Relaxed structures from a DFT study of HfH(cyclo[CCHCHCHCH])(NH)Cl adsorbed on Hf/N-terminated HfN(100)

They can include metastable forms and reference structures, such as a clean host or a free molecule. Learned potentials proposed many of the starting structures, and made any amorphous part.

A slab (C5ClH6Hf41N41), relaxed in rev-vdW-DF2 with the first 40 atoms held:
94
Lattice="10.1277 0 0 0 10.1277 0 0 0 25" pbc="T T F"
N 0.01 0 6
Hf 5.074 0 6
N 3.048 1.013 6
Hf 8.112 1.013 6
Hf 1.023 2.026 6
N 6.087 2.026 6
Hf 4.061 3.038 6
N 9.125 3.038 6
N 2.035 4.051 6
Hf 7.099 4.051 6
Hf 0.01 5.064 6
N 5.074 5.064 6
Hf 3.048 6.077 6
N 8.112 6.077 6
N 1.023 7.089 6
Hf 6.087 7.089 6
N 4.061 8.102 6
Hf 9.125 8.102 6
Hf 2.035 9.115 6
N 7.099 9.115 6
Hf 0.01 0 8.265
N 5.074 0 8.265
Hf 3.048 1.013 8.265
N 8.112 1.013 8.265
N 1.023 2.026 8.265
Hf 6.087 2.026 8.265
N 4.061 3.038 8.265
Hf 9.125 3.038 8.265
Hf 2.035 4.051 8.265
N 7.099 4.051 8.265
N 0.01 5.064 8.265
Hf 5.074 5.064 8.265
N 3.048 6.077 8.265
Hf 8.112 6.077 8.265
Hf 1.023 7.089 8.265
N 6.087 7.089 8.265
Hf 4.061 8.102 8.265
N 9.125 8.102 8.265
N 2.035 9.115 8.265
Hf 7.099 9.115 8.265
Hf 5.058 0.016 10.522
Hf 8.154 1.031 10.526
Hf 4.019 3.031 10.515
Hf 7.12 4.038 10.517
Hf 0.021 5.022 10.527
Hf 3.027 6.055 10.514
Hf 6.088 7.091 10.507
Hf 9.14 8.119 10.527
Hf 2.021 9.149 10.52
N 0.015 0.008 10.551
N 3.047 1.015 10.564
Hf 1.02 2.037 10.645
N 6.082 2.027 10.569
N 9.125 3.038 10.556
N 2.031 4.052 10.578
N 5.074 5.059 10.56
N 8.12 6.076 10.562
N 1.023 7.088 10.566
N 4.052 8.099 10.562
N 7.101 9.127 10.559
Hf 6.08 2.025 12.703
Hf 5.092 5.073 12.694
Hf 8.103 6.101 12.699
Hf 1.016 7.098 12.701
Hf 4.069 8.098 12.697
Hf 7.092 9.113 12.699
Hf 3.097 0.973 12.828
N 8.095 0.999 12.796
N 4.093 3.043 12.765
N 7.061 4.075 12.792
N 10.119 5.087 12.795
N 3.055 6.094 12.817
N 6.083 7.093 12.843
N 9.121 8.087 12.846
N 2.053 9.095 12.777
Hf 0.007 10.085 12.827
N 5.104 10.117 12.814
Hf 9.029 3.063 12.908
N 1.024 2.042 12.959
Hf 2.085 4.092 12.992
H 0.358 0.137 14.741
N 2.072 3.814 15.008
Hf 0.945 2.084 15.18
C 8.888 2.905 15.214
Cl 3.131 0.75 15.455
H 8.319 0.755 15.557
H 2.098 4.509 15.755
C 8.783 1.659 15.943
H 9.866 4.804 15.91
C 9.592 3.773 16.13
C 9.473 1.741 17.176
C 9.975 3.067 17.298
H 9.582 0.948 17.914
H 0.407 3.463 18.144

A slab (C5ClH6Hf41N41), relaxed in rev-vdW-DF2 with the first 40 atoms held:
94
Lattice="10.1277 0 0 0 10.1277 0 0 0 25" pbc="T T F"
N 0.01 0 6
Hf 5.074 0 6
N 3.048 1.013 6
Hf 8.112 1.013 6
Hf 1.023 2.026 6
N 6.087 2.026 6
Hf 4.061 3.038 6
N 9.125 3.038 6
N 2.035 4.051 6
Hf 7.099 4.051 6
Hf 0.01 5.064 6
N 5.074 5.064 6
Hf 3.048 6.077 6
N 8.112 6.077 6
N 1.023 7.089 6
Hf 6.087 7.089 6
N 4.061 8.102 6
Hf 9.125 8.102 6
Hf 2.035 9.115 6
N 7.099 9.115 6
Hf 0.01 0 8.265
N 5.074 0 8.265
Hf 3.048 1.013 8.265
N 8.112 1.013 8.265
N 1.023 2.026 8.265
Hf 6.087 2.026 8.265
N 4.061 3.038 8.265
Hf 9.125 3.038 8.265
Hf 2.035 4.051 8.265
N 7.099 4.051 8.265
N 0.01 5.064 8.265
Hf 5.074 5.064 8.265
N 3.048 6.077 8.265
Hf 8.112 6.077 8.265
Hf 1.023 7.089 8.265
N 6.087 7.089 8.265
Hf 4.061 8.102 8.265
N 9.125 8.102 8.265
N 2.035 9.115 8.265
Hf 7.099 9.115 8.265
Hf 5.083 0.012 10.529
Hf 8.1 1.047 10.525
Hf 1.007 2.05 10.532
Hf 4.088 3.043 10.509
N 5.077 5.062 10.536
Hf 10.107 5.054 10.533
Hf 3.051 6.062 10.49
Hf 6.101 7.064 10.508
Hf 9.113 8.082 10.522
Hf 2.035 9.113 10.511
N 0.006 0 10.569
N 3.043 1.017 10.569
N 6.088 2.03 10.55
N 9.127 3.043 10.581
N 2.033 4.051 10.606
N 8.114 6.081 10.577
N 1.02 7.084 10.578
N 4.063 8.097 10.59
N 7.099 9.118 10.565
Hf 7.105 4.057 10.651
Hf 3.034 0.998 12.704
N 4.051 3.006 12.73
N 3.018 6.093 12.681
Hf 1.048 7.088 12.725
N 6.084 7.118 12.723
Hf 7.09 9.132 12.7
Hf 0.008 10.118 12.702
N 8.114 1.001 12.798
N 1.047 2.023 12.835
Hf 6.045 1.983 12.834
Hf 2.068 4.079 12.801
N 0.026 5.073 12.791
Hf 4.988 5.1 12.791
Hf 4.052 8.081 12.762
N 9.131 8.126 12.838
N 2.031 9.115 12.838
Hf 9.172 3.005 12.852
N 7.082 4.078 12.92
N 5.061 10.101 12.85
Hf 8.126 6.152 12.962
H 6.088 2.25 14.823
Hf 6.902 4.201 15.016
N 7.908 5.933 15.051
C 4.784 5.095 15.162
H 3.341 3.368 15.345
C 3.476 4.452 15.287
C 4.472 6.504 15.371
Cl 9.075 2.842 15.48
H 5.241 7.277 15.459
C 2.478 5.402 15.61
H 8.384 6.52 15.74
C 3.1 6.678 15.659
H 1.445 5.176 15.884
H 2.622 7.611 15.964
